DFT results

F in place of one Pd atom in the top plane of the Pd(111) surface, F relaxes off the site; rev-vdW-DF2; height h of F above the top atoms of the bare surface: 1.38 Å; distance of F from the ideal lattice position: 2.22 Å; nearest-neighbor F–Pd distance: 2.11 Å; Bader net atomic charge Q(F): -0.58 e; largest shift in a host atom's position: 0.08 Å
dissociation of adsorbed HCO into adsorbed CO and H on Ru(0001); harmonic transition-state theory on r2SCAN+rVV10//rev-vdW-DF2 (remark: the same calculation in rev-vdW-DF2 missed its lab check on barriers; no saddle, as the path falls straight to the products); log10 kf(200 °C) in s⁻¹: 13.0; log10 kf(300 °C) in s⁻¹: 13.1; log10 kf(400 °C) in s⁻¹: 13.1; log10 of the reverse rate coefficient in s⁻¹ per surface site at 300 °C, for unit coverages of the reacting species: 1.7
Ir(acac)(CO) adsorbed on Si-terminated IrSi(011) (axes b < a < c), acac: acetylacetonate; optB88-vdW//rev-vdW-DF2 (remark: the same calculation in rev-vdW-DF2 missed its lab check); ΔEf [Ir(s), CH₄(g), H₂O(g), H₂(g) reference]: 4.61 eV
amorphous Al2O3 with 7.2 OH per nm², reaction SiMe2(nOct)(NMe2) → SiMe2(nOct)* + NMe2* (SiMe2(nOct)(NMe2) = (dimethylamino)dimethyl(octyl)silane), 2.22 nm² cell; optB88-vdW//r2SCAN+rVV10 (remark: not checked against measurements; one patch of a glass that a learned potential made; other bonds change too; the slab has a lower form); adsorbed-product state energy with respect to the isolated reactants: -1.16 eV
amorphous oxide of Ga and Zn in the atomic ratio 2:1, Ga atom (bonded to 4 O; 2.52 Å from the defect) at interstitial H (charge -1; as a hydroxyl; nearest metals Ga at 2.5 Å, Ga at 2.5 Å, Zn at 2.9 Å, Ga at 3.0 Å and Ga at 3.2 Å); HSE06 on r2SCAN geometries (remark: such values missed their lab check; a learned potential made the glass; metals trap two of the electrons, and in HSE06 such forms are almost never as stable as charge +1; includes a lasting rearrangement of the glass; the sign means little, as η is near 1); NQCC C_Q for Ga-71: 15.0 MHz
gas-phase ion-pair formation e⁻ + PMe2(SMe) → PMe2⁺ + SMe⁻ + e⁻; PBE0-D3(BJ)//ωB97X-D3(BJ) (remark: not checked against measurements); 0 K thermochemical threshold energy: 9.08 eV
a 4-atom Al cluster on monolayer h-BN, unreacted with the surface; r2SCAN+rVV10 (remark: this method missed its lab check); energy of the heaped or upright form less the flat-lying form: -0.04 eV
α-quartz SiO₂, carbon substituting for oxygen (CO), charge state 0, total spin 1, approximate point group C1; HSE06; total spin population on the C atoms: 1.70 electrons; total spin population on the O atoms: 0.20 electrons; total spin population on the Si atoms: 0.10 electrons
elementary step COH* → OH* + C* over Rh(111) in the presence of 6.0 preadsorbed O* per nm², supercell area of 1.01 nm²; harmonic transition-state theory on rev-vdW-DF2 (remark: this method missed its lab check on clean surfaces' barriers); log10 kf(200 °C) in s⁻¹: -7.6; log10 kf(300 °C) in s⁻¹: -4.1; log10 kf(400 °C) in s⁻¹: -1.6; log10 of the reverse rate coefficient in s⁻¹ per surface site at 300 °C, for unit coverages of the reacting species: 6.1
anatase-structured TiO₂–ZrO₂ ordered as a (100) superlattice, 1 and 1 cation planes in turn, stress-free, space group P21/m, the ideal anatase cell's axes, single domain at 0 K and fixed strain; r2SCAN+rVV10 with PBEsol's Born charges and ε∞ (remark: this method missed its lab check); dielectric constant perpendicular to the layers from a finite difference between ±1 MV/cm: 21.9; ΔP⊥ at an out-of-plane field of 1 MV/cm: 1.85 μC cm⁻²; energy storage density at 1 MV/cm perpendicular to the layers: 0.93 J/cm³
gas-phase dissociation B(tBu)Cl2⁺ → BCl2⁺ + tBu; ωB97M-V//ωB97X-D3(BJ) (remark: not checked against measurements); dissociation energy at 0 K: 1.76 eV
CoSi₂ (space group Fm3̄m, cubic), CaF2-type, hydrostatic tension; PBEsol (remark: not checked against measurements); ideal hydrostatic tensile strength (first maximum of the true stress): 28.7 GPa; mean linear engineering strain at peak stress: 14 %
gas-phase dissociation SiEtF⁻ → SiF + C2H5⁻; ωB97M-V//ωB97X-D3(BJ) (remark: not checked against measurements); dissociation energy at 0 K: 3.66 eV
Si/Ti-terminated TiSi(210) with one outermost Si atom replaced by O, axes b < c < a; RPBE on rescaled rev-vdW-DF2 geometries (remark: the same calculation in rev-vdW-DF2 missed its lab check on pure metals); substitution energy of O for Si (O referenced to gas-phase H₂O minus H₂, Si to solid Si): 0.17 eV; segregation energy relative to the equivalent site 5.0 Å below the surface (negative if this site is favored): -0.86 eV
gaseous BCl3(NMe3), name: trichloro(trimethylamine)boron; r2SCAN-D4//ωB97X-D3(BJ) (remark: not checked against measurements); ionization energy without geometry relaxation: 9.52 eV; adiabatic IP (cation fragments into a weakly bound complex): 8.45 eV
amorphous oxide of In and Zn in the atomic ratio 1:1, O atom (bonded to 1 In and 3 Zn; 3.68 Å from the defect) at interstitial H (charge +1; as a hydroxyl; nearest metals In at 2.3 Å, Zn at 2.5 Å, In at 2.6 Å, In at 2.6 Å and In at 2.9 Å); r2SCAN (remark: such values missed their lab check; a learned potential made the glass); ¹⁷O quadrupole coupling constant (C_Q): 1.51 MHz; quadrupolar asymmetry parameter ηQ: 0.66
isolated neutral Ge–Os atom pair, collision: head-on, energy: CM frame, electronic state: lowest found; scalar-relativistic r2SCAN (remark: not checked against measurements); minimum approach distance at an energy of 300 eV: 0.895 Å; minimum approach distance at an energy of 1000 eV: 0.667 Å; minimum approach distance at an energy of 3000 eV: 0.4941 Å
aqueous HP2O7³⁻, singlet, protonated at phosphoryl O; ligand, in any protonation state: pyrophosphate; ωB97M-V/SMD//B3LYP-D4 with no outer waters; E_HOMO: -8.922 eV; LUMO energy level (E_LUMO, potentially a diffuse state): 1.049 eV; continuum solvation free energy ΔG_solv: -1873.4 kJ mol⁻¹; dipole moment (origin at the center of mass): 8.64 D
aqueous Si–N bond hydrolysis in the silicon nitride model cluster Si(NH₂)₃-N(SiH₃)₂ with assistance from H₂PO₄⁻, plus 3 explicit H2O, etchant conc. 1 M, proceeding associatively; PBE0-D3(BJ)/SMD//B3LYP-D4 (remark: this method missed its lab check; in ωB97M-V/SMD it lies below a neighboring minimum, so is no barrier from that side); Gibbs free energy change from the isolated reactants to the second transition state (hydrogen transfer) at 25 °C: 2.0 kJ mol⁻¹
5-atom Co cluster on bare β-Si₃N₄(0001), best structure from the search, no reaction with the substrate; rev-vdW-DF2 (remark: the same calculation in r2SCAN+rVV10 missed its lab check; an atom lies within the surface; the surface is metastable, as it has a lower form); energy to remove one atom from the cluster as an isolated adatom: -0.49 eV
amorphous Ta2O5 with 4.7 OH per nm², MoCl5 adsorbed on a full inhibitor layer of acetylacetone (enol) (bound by Hacac + OH* → C5H7O2* + H2O; 3.1 per nm²), less one molecule per cell,, 1.27 nm² cell; transition-state theory on r2SCAN+rVV10 (remark: not checked against measurements; one patch of a glass that a learned potential made; the slab has a lower form; with estimated vibrations); molecular desorption activation energy from the local Arrhenius slope at 400 °C: 1.41 eV; log10 of the attempt frequency for molecular desorption in s⁻¹ at 400 °C: 17.3; log10 of the first-order rate constant for molecular desorption in s⁻¹ at 250 °C: 3.7; log10 of the first-order rate constant for molecular desorption in s⁻¹ at 400 °C: 6.7; log10 of the first-order rate constant for molecular desorption in s⁻¹ at 550 °C: 8.6
the reaction Ni(EtCp)2* → Ni(EtCp)* + (EtCp)* on Ni/Si-terminated NiSi(111); harmonic transition-state theory on r2SCAN+rVV10//rev-vdW-DF2 (remark: the same calculation in rev-vdW-DF2 missed its lab check on barriers; only an estimate, as no saddle converged); log10 kf(200 °C) in s⁻¹: 7.8; log10 kf(300 °C) in s⁻¹: 8.5; log10 kf(400 °C) in s⁻¹: 9.1; log10 of the reverse rate coefficient in s⁻¹ per surface site at 300 °C, for unit coverages of the reacting species: -18.4; log10 of the fraction of gas-phase collisions with the surface that lead to reaction at 300 °C: 0.0
clean (110) facet of W, reaction Mo(MeCp)(CO)2(NO) → O* + C8H7MoNO2* (Mo(MeCp)(CO)2(NO) = dicarbonyl(methylcyclopentadienyl)(nitrosyl)molybdenum) at a full inhibitor layer of (dimethylamino)trimethylsilane (bound by SiMe3(NMe2) → SiC5H14N* + ½ H2; 2.0 per nm²), less one molecule per cell,, 1.48 nm² periodic slab, gas held at 10 Pa; transition-state theory on rev-vdW-DF2//r2SCAN+rVV10 (remark: not checked against measurements; an upper limit; with estimated vibrations); log10 of the reactive uptake coefficient at 250 °C: 0.0
polar orthorhombic (Pca2_1) ZrO₂, Y on 6.25% of cation sites, compensating O vacancies on 1.56% of O sites, uncompensated O vacancies on 1.56% of O sites, zero stress, single Zr₃₀Y₂O₆₂ SQS, single domain, axis 1 ∥ long axis, axis 3 ∥ P (fluorite reference); LDA (remark: not checked against measurements); C11: 367 GPa; C22: 374 GPa; C33: 361 GPa; C23: 132 GPa; C13: 131 GPa; C12: 160 GPa
the gas-phase reaction Zr(iPr)(NMe2)3 → ZrH(NMe2)3 + propene; r2SCAN-D4//PBE0-D3(BJ) (remark: not checked against measurements); HTS − H_reactants at 298 K, single step: 118.7 kJ mol⁻¹
glassy InGaZnO₄, In atom (bonded to 6 O at 2.12 to 2.30 Å), non-defective cell, melt-quench realization 2; r2SCAN with semicore states (remark: such values missed their lab check, which had only other elements; a learned potential made the glass); QCC C_Q for In-115: 123 MHz
SOCl₂ adsorbed at the bare (100) face of cubic TaN, distorted, coverage 0.65 per nm², reacted: split into SO (on Ta) and 2 × Cl (on Ta), 2 S-Cl bonds opened; r2SCAN+rVV10 (remark: distant slab atoms move, so it may depend on the cell's size; the thin slab distorts; the surface is metastable, as it has a lower form); q_Bader(adsorbate), summed over its original atoms: -2.32 e; ΔΦ_ads: 1.23 eV
gaseous Si(allyl)F3, name: (allyl)trifluorosilane; CCSD(T)//ωB97X-D3(BJ) (remark: not checked against measurements); ionization energy without geometry relaxation: 10.27 eV; adiabatic IE: 9.68 eV
the third transition state in the aqueous oxidation of the Ge-Si bond of Ge(SiH3)(OH)2-SiH3 (a cluster model of SiGe) by H2O2, 3 further explicit waters, etchant at 1 mol/L, multistep oxidation; at this point: Ge-O forms, O-O breaks and 2 H transfers; ωB97M-V/SMD//B3LYP-D4; net atomic charge of the germanium centre from intrinsic atomic orbitals: 0.45 e; partial charge on the leaving silicon from intrinsic atomic orbital analysis: 1.02 e; bond order (Wiberg) of the nascent Ge–O bond: 0.14
silicon (100) surface in the 2×1 reconstruction with one hydrogen atom at each end of every dimer, etch step (*Si)2(*SiH)Si(OCH3) + H2O(g) → (*Si)2Si(OCH3)(OH) + *SiH2 (H2O breaking the Si-Si dimer bond), cell area 1.18 nm²; transition-state theory on HSE06-D3(BJ)//r2SCAN+rVV10 with a ωB97M-V cluster correction (remark: r2SCAN+rVV10 missed its lab check on barriers); base-10 logarithm of the reaction rate in s⁻¹ per unoccupied site, starting from the gaseous reactant at 1 Torr and 25 °C: -16.2; base-10 logarithm of the reaction rate in s⁻¹ per unoccupied site, starting from the gaseous reactant at 1 Torr and 250 °C: -8.2; base-10 logarithm of the reaction rate in s⁻¹ per unoccupied site, starting from the gaseous reactant at 1 Torr and 600 °C: -3.8; log10(k/s⁻¹) for barrier crossing from the adsorbed state at 25 °C: -10.8; log10(k/s⁻¹) for barrier crossing from the adsorbed state at 250 °C: -1.0; log10(k/s⁻¹) for barrier crossing from the adsorbed state at 600 °C: 4.2
LuNi₂Al₃ (space group P6/mmm, hexagonal), cell and coordinates from the r²SCAN meta-GGA; LAK + Boltzmann transport with a constant relaxation time (remark: the same calculation in r2SCAN missed its lab check on Hall coefficients for a constant mean free path; the mean Hall coefficient's sign depends on the scattering that is assumed); initial slope dρ_H/dB of the ordinary Hall resistivity for B ∥ a at 295 K (negative if electron-like): 3.61 ×10⁻¹⁰ m³/C; RH (ordinary, B → 0, B ∥ c, T = 295 K, negative if electron-like): -5.34 ×10⁻¹⁰ m³/C; ordinary Hall coefficient R0 in the weak-field limit at 295 K, averaged over directions (negative for electron-like carriers): 0.625 ×10⁻¹⁰ m³/C
the gas-phase dissociative electron attachment e⁻ + AgMe → Ag + CH3⁻; CCSD(T)//ωB97X-D3(BJ) (remark: not checked against measurements); 0 K thermochemical threshold energy: 1.80 eV